Simulation summary

With mBEEF, we obtain for Y4GaAlN6 (space group C2/m) a directionally averaged hole effective mass (harmonic mean) of 0.562 m₀. With mTASK, we obtain for RuSbP (space group Pmn21) a directionally averaged hole effective mass (harmonic mean) of 0.721 m₀. With LDA, we obtain for Cs$_2$SnCl$_3$Br (space group I4mm) a directionally averaged hole effective mass (harmonic mean) of 0.155 m₀. With GGA-PBEsol, we obtain for PbCdSeTe (space group P-4m2) a directionally averaged hole effective mass (harmonic mean) of 0.567 m₀. With r2SCAN+D3(BJ), we obtain for Zr2Sn2S7Se (space group P3m1) a directionally averaged hole effective mass (harmonic mean) of 0.574 m₀. With GGA-PBEsol, we obtain for NaSbV$_4$O$_{12}$ (space group P$\bar{1}$) ((001)-plane biaxial strain: +2%) (remark: doubtful) a directionally averaged hole effective mass (harmonic mean) of 4.862 m₀. Calculations on Ba2PdS (space group R-3m) with GGA-PBEsol (remark: doubtful) yield a directionally averaged hole effective mass (harmonic mean) of 0.396 m₀. Calculations on In$_6$WO$_{12}$ (space group R$\bar{3}$) (applied [1$\bar{1}$00]–[0001] shear of +3.6%) with r²SCAN yield a directionally averaged hole effective mass (harmonic mean) of 2.615 m₀, a ΔE vs. the undeformed cell of 4.083 meV per atom and a τ of 2.937 GPa. Calculations on brownmillerite Ca$_2$Al$_2$O$_5$ (8 GPa) with GGA-PBEsol (remark: doubtful) yield a directionally averaged hole effective mass (harmonic mean) of 1.274 m₀. Calculations on C$_{14}$H$_8$N$_2$Se$_3$ (space group Pca2$_1$) (4 GPa) with r2SCAN+D3(BJ) yield a directionally averaged hole effective mass (harmonic mean) of 3.434 m₀. With TASK, we obtain for GaAl4P4As (space group I-4) a directionally averaged hole effective mass (harmonic mean) of 0.347 m₀. With HLE17, we obtain for H$_2$Ca$_2$O$_3$ (space group P$\bar{3}$m1) (+1.6% strain along [11$\bar{2}$0], no Poisson relaxation) (remark: doubtful) a directionally averaged hole effective mass (harmonic mean) of 2.121 m₀. With r²SCAN, we obtain for LiAs3O8 (space group C2/m) (+3% biaxial strain in the (001) plane, other dimensions held) (remark: doubtful) a directionally averaged hole effective mass (harmonic mean) of 2.894 m₀. Calculations on CS$_2$ (space group P4$_2$/mnm) (4 GPa) with rVV10 (remark: doubtful) yield a directionally averaged hole effective mass (harmonic mean) of 0.638 m₀. Calculations on cubic perovskite PbSnO$_3$ with LDA (remark: doubtful) yield a directionally averaged hole effective mass (harmonic mean) of 1.496 m₀. With TASK, we obtain for Be$_2$CuGaTe$_4$ (space group I$\bar{4}$2m) a directionally averaged hole effective mass (harmonic mean) of 0.307 m₀. Calculations on CaAgTeF (space group P4/nmm) (+1% strain along [001], no Poisson relaxation) with TASK (remark: doubtful) yield a directionally averaged hole effective mass (harmonic mean) of 0.597 m₀. With mBEEF, we obtain for C14H8O2 (space group P21/c) a directionally averaged hole effective mass (harmonic mean) of 4.247 m₀. With mBEEF, we obtain for RbKCdO$_2$ (space group I4mm) ((001)-plane biaxial strain: +1.5%) (remark: doubtful) a directionally averaged hole effective mass (harmonic mean) of 2.692 m₀. With LDA, we obtain for CO$_2$ (space group Pbcn) (4.5 GPa) (remark: doubtful) a directionally averaged hole effective mass (harmonic mean) of 1.999 m₀. Calculations on Cd$_2$As$_3$I (space group C2/c) with GGA-PBEsol yield a directionally averaged hole effective mass (harmonic mean) of 0.460 m₀. With rev-vdW-DF2, we obtain for W4SeTe7 (space group Pm) (+0.8% uniaxial strain along [100]) (remark: doubtful) a directionally averaged hole effective mass (harmonic mean) of 1.397 m₀. Calculations on AgCdAlTe$_3$ (space group Cm) ((001)-plane biaxial strain: -0.8%) with HSE06 (remark: doubtful) yield a directionally averaged hole effective mass (harmonic mean) of 0.601 m₀. With GGA-PBEsol, we obtain for NaO (space group Cmce) a directionally averaged hole effective mass (harmonic mean) of 2.859 m₀, an isotropic shear modulus μ (Hill approximation) of 25.83 GPa, a Young's modulus (Voigt–Reuss–Hill average) of 65.79 GPa, an isotropic Poisson ratio (VRH) of 0.274 and an isotropic aggregate V$_P$ of 5.757 km s⁻¹.